lead manganese oxide PbMn2O6 [No. 162] by HSE06 hybrid DFT → mean atomic volume 10.5 A^3/atom
Li2ZnSiSe4 [I-42m] by r²SCAN+rVV10 → mean atomic volume 22.1 A^3/atom